First-principles data

r²SCAN+rVV10 run on (11-20) 180° domain wall in wurtzite AgI, the armchair inversion boundary, at -3% biaxial strain across the polar axis finished: average silver bond length within a domain = 2.808 Å, mean Ag bond length at the domain wall = 2.844 Å, mean Ag bond length at the transition state for domain-wall motion = 2.860 Å